monoclinic HfCo4Zn8 [No. 12] | DFT (PBEsol) | mean density of states in a window of roughly ±0.4 eV centred on EF 0.726 states/eV per atom | electron spin polarization in an energy window around EF -29.91 % | maximum local spin moment 0.978 μB
tetragonal Ti3Rh2Au [No. 123] | r2SCAN meta-GGA | mean density of states in a window of roughly ±0.4 eV centred on EF 0.860 states/eV per atom | electron spin polarization in an energy window around EF 6.42 % | maximum local spin moment 0.770 μB
Hf2PdNi3Al2 [P-4m2], neutral Pd-on-Ni antisite (site 1 of 3), 32-atom cell | SG4 | mean density of states in a window of roughly ±0.4 eV centred on EF 0.626 states/eV per atom
tetragonal MoPd6Al [No. 123], neutral V_{Mo} center, 32-atom cell | r2SCAN meta-GGA | mean density of states in a window of roughly ±0.4 eV centred on EF 0.551 states/eV per atom | total spin magnetic moment of the cell 0.001 μB | maximum local spin moment 0.000 μB